Simulation summary

Hf2GaN (P63/mmc) by DFT (r2SCAN) -> computed energy band gap 0.00 eV